First-principles data

We ran PBEsol on a (0 1 0) slab of Ag5Cu (space group Amm2, no. 38) (8.4 Å film) and found that its E_surf is 1.18 J m⁻².